DFT results

formula & case & method & remark & log10 of the rate constant of the reaction from the adsorbed state in s⁻¹ (250 °C) \\
\hline
a-SiO2 (4.1 OH/nm²) & reaction O-[C3H9Si]* + InMe3 → O-InMe2* + [C3H9Si]Me (InMe3 = trimethylindium) at a full inhibitor layer of (dimethylamino)trimethylsilane (bound by SiMe3(NMe2) + H* → SiC3H9* + C2H7N; 2.8 per nm²), less one molecule per cell,, 10 Pa gas pressure, 1.45 nm² cell & transition-state theory on HSE06-D3(BJ)//r2SCAN+rVV10 & not checked against measurements; one patch of a glass that a learned potential made; the slab has a lower form; with estimated vibrations & -9.6 \\